Computed values

1. CsAg2Cl3 (space group Cmcm): rev-vdW-DF2 conduction-band effective mass 0.43 m₀